DFT results

Q: What does LAK on r²SCAN geometries give for a Zn atom (bonded to 4 O; 3.90 Å from the defect) at interstitial H (charge +1; as a hydroxyl; nearest metals Ga at 2.6 Å, Zn at 2.7 Å, In at 2.7 Å, In at 3.0 Å and In at 3.0 Å) in InGaZnO₄ quenched into the amorphous state at 270 K ps⁻¹ (remark: such values missed their lab check; a learned potential made the glass; includes a lasting rearrangement of the glass)?
A: The zinc-67 quadrupolar coupling C_Q is 23.8 MHz.

Task: estimate the DFT-r2SCAN result for a Zn atom (bonded to 5 O; to 4 O without the defect; 2.74 Å from the defect) at interstitial H (charge -1; as a hydroxyl; nearest metals Zn at 2.3 Å, Zn at 2.6 Å, Zn at 2.6 Å, Zn at 2.6 Å and Zn at 2.7 Å) in a-InZnO (In:Zn = 1:2) (remark: such values missed their lab check; a learned potential made the glass; it may ionize in a larger cell; metals trap two of the electrons, and in HSE06 such forms are almost never as stable as charge +1).
Answer: zinc-67 quadrupolar coupling C_Q 20.6 MHz and quadrupole asymmetry parameter η 0.13